Within PBEsol, a neutral vacancy on the In sublattice in InO4P (I41/amd) (36-atom supercell) is found to have a calculated widest gap near the Fermi level of 2.860 eV and a calculated gap between filled and empty levels of 0.000 eV. Experimentally, undoped InO4P (orthorhombic, Cmcm) has a band gap of 4.5 eV.
A substitutional Fe impurity at the Ti site in S2Ti (I41/amd) (on 1 of 8 sublattice sites) was studied in HSE06 (remark: doubtful: it includes the strain energy of another functional's geometry), where its substitution energy equals 4.37 eV.
A substitutional Mg impurity at the Mn site (next to 6 Co and 2 Mn) in Co3Mn4 (R-3) (on 1 of 16 sublattice sites) was studied in r2SCAN+rVV10, where its density of states within about 0.4 eV of the Fermi level equals 0.822 states/eV per atom, its spin polarisation near the Fermi level equals 44.09 %, its net spin moment of the cell equals 59.91 μB and its largest spin moment on one atom equals 3.608 μB.
the (100) H2Sr2Te surface (I4/mmm) (10.3 Å thick film) was studied in r2SCAN, where its work function equals 2.92 eV.
Within r2SCAN+SOC, the (11-20) BiCa2S surface (R-3m) (8.0 Å thick film) is found to have a work function of 3.40 eV.
the (001) Ca2CdSb2 surface (Pnma) (8.7 Å thick film) was studied in SevenNet-l3i5+D3(BJ) (machine-learned potential), where its surface energy equals 0.69 J/m².
A substitutional As impurity at the Co site in fct CoPt (on 1 of 16 sublattice sites) was studied in WC (remark: doubtful), where its net spin moment of the cell equals 33.59 μB.
Within PBEsol, FeSc4Zn3 (P4/mmm) is found to have a lattice constant a of 3.204 Å, a lattice constant c of 13.31 Å, a density of 5.247 g/cm³, a mean distance to the nearest neighbour of 2.785 Å and a shortest distance between two atoms of 2.688 Å.